DFT results

cubic In2O3, Zr–N defect pair (ZrIn–NO), charge 0, on the In site with 6 O at 2.13 to 2.23 Å, atom: Zr with 1 N at 2.07 Å and 5 O at 2.09 to 2.24 Å, part of the defect by HSE06 ΔSCF on r2SCAN geometries (remark: such values missed their lab check, which had only other elements) → ΔEB(Zr 3d) relative to Zr_In (q = +1) -0.96 eV
cyclo[C(CHCH3)CHCHCHCH]* + O* → cyclo[C(CHCH2)CHCHCHCH]* + OH* on Rh(111) by harmonic transition-state theory on rev-vdW-DF2 (remark: this method missed its lab check on barriers) → log10 of the forward rate coefficient in s⁻¹ per surface site at 200 °C, for unit coverages of the reactants 0.0, log10 of the forward rate coefficient in s⁻¹ per surface site at 300 °C, for unit coverages of the reactants 2.2, log10 of the forward rate coefficient in s⁻¹ per surface site at 400 °C, for unit coverages of the reactants 3.8, log10(k_rev/s⁻¹) at 300 °C, per site at unit coverages 3.3
O vacancy that has trapped two H in amorphous In–Zn oxide of composition In:Zn = 1:2, mean over sites by HSE06 + transition-state theory with r2SCAN prefactors (remark: a learned potential made the glass; not checked against measurements; a larger cell would probably lower r2SCAN's barrier at some sites) → log10 of the lowest-barrier hop rate per second, two H on metals → one H on metal + hydroxyl, charge 0, 100 °C -1.2, log10 of the lowest-barrier hop rate per second, two H on metals → one H on metal + hydroxyl, charge 0, 250 °C 2.8, log10 of the lowest-barrier hop rate per second, two H on metals → one H on metal + hydroxyl, charge 0, 400 °C 5.1
gas-phase dissociative electron attachment e⁻ + Sn(nBu)Cl2 → Sn(nBu)Cl⁻ + Cl by r2SCAN-D4//ωB97X-D3(BJ) (remark: not checked against measurements) → 0 K thermochemical threshold energy 1.43 eV
tetragonal (P42/nmc) Hf0.5Zr0.5O2 with Ti on 6.25% of the cation sites, clamped to the polar phase's (111) plane at +3% biaxial strain, in its own lowest orientation, one quasi-random Hf15Zr15Ti2O64 cell by r2SCAN+rVV10 (remark: this method missed its lab check; the tetragonal cell is distorted, and is tetragonal only on average) → mean static dielectric constant at fixed strain 49.0, strain-clamped static relative permittivity normal to the film, c axis at about 55° to the normal 27.9, lowest eigenvalue of the clamped static dielectric tensor 18.0, intermediate principal value of the clamped static dielectric tensor 31.2, largest principal low-frequency dielectric constant, clamped (fixed strain) 97.7
Ga-substituted polar orthorhombic ZrO2 with Ga on 6.25% of cation sites and 1.56% of the O sites vacant to compensate it, (001) film at -2% biaxial strain, one quasi-random Zr30Ga2O63 cell, single domain, axis 1 the long one and 3 along the polarization as counted from fluorite by LDA (remark: not checked against measurements) → e31 0.44 C/m², e32 -1.86 C/m², e15 0.14 C/m², e24 1.19 C/m²
silicon (100) surface, 2×1 dimer reconstruction, with one hydrogen atom on each dimer atom, reaction BuSH → SBu* + H* (by S-H scission, opening one of the surface's Si-Si bonds; BuSH = butanethiol), 1.18 nm² cell by ωB97M-V//r2SCAN+rVV10 (remark: r2SCAN+rVV10 missed its lab check on barriers) → ΔE‡ (from the adsorbed state) 1.54 eV, ΔETS (vs. separated reactants) 1.06 eV
amorphous indium-gallium oxide (3:1 In:Ga), O atom (bonded to 2 In and 2 Ga at 1.99 to 2.22 Å), defect-free, quenched sample 1 by LAK on r2SCAN geometries (remark: such values missed their lab check; a learned potential made the glass) → ¹⁷O quadrupolar coupling constant C_Q 2.04 MHz